Computed values

bare TiO2-terminated tetragonal SrTiO3(001) after adsorption of 0.8 HF per nm², in-plane supercell area: 1.21 nm2 by r²SCAN+rVV10 (remark: from a provisional projection) → ICOHP(F-Ti), mean for added F bonded to 1 Ti -6.08 eV, mean ICOBI per F–Ti bond, added F with 1 Ti neighbours 0.88